Simulation summary

DFT-r2SCAN predicts that LiIr (space group P6₃/mmc, #194) has a shear modulus of 65 GPa and a Young's modulus of 171 GPa.
r²SCAN+rVV10 gives HfTaTe4 (space group C2/m) a magnetic moment of 0.0 μB per atom.
r²SCANh predicts that Rb₂PdAu₂(CN)₄ (space group P1̄, #2) has a calculated band gap of 2.4 eV.
r²SCAN+U predicts that MgFeO₂ (space group C2/m, #12) has a largest atomic moment of 3.40 μB, a magnetisation of 0.00 T and a lead of parallel spins over the best other order of -16.8 meV per magnetic atom.
DFT-PBE gives Lu₂IrPt (space group Fm3̄m, #225) a density of 15.62 g/cm³, a cohesive energy of 6.35 eV/atom and a states at Fermi level of 0.50 per eV per atom.
PBEsol, Reuss's bound at 300 K predicts that RhCd (space group Pm3̄m, #221) has a Reuss bulk modulus at 300 K by PBEsol of 153 GPa.
DFT-r2SCAN predicts that BaLaMgTaO₆ (space group F4̄3m, #216) has a formation energy of -3.3 eV per atom.
r²SCAN+rVV10 predicts that ZnTe (space group P6422) has a magnetic moment of 0.0 μB per atom.